At the r²SCAN level, an O atom (bonded to 4 In; 3.77 Å from the defect) at an O vacancy (charge +2; the missing O was bonded to 1 In, 2 Ga and 1 Zn; nearest metals Ga at 2.1 Å, Ga at 2.2 Å, In at 2.5 Å, Zn at 2.8 Å and Ga at 3.7 Å) in reduced-density amorphous InGaZnO4 (ρ = 5.53 g cm⁻³) (remark: not checked against measurements; a learned potential made the glass; without the cell's charged background, about 0.2 eV higher per unit of positive charge; with the core hole its sign may differ) shows an initial-state O 1s binding-energy shift (relative to its element's mean in the defect-free film) of -0.20 eV and an initial-state O 1s binding-energy shift (relative to the same atom without the defect) of -0.04 eV.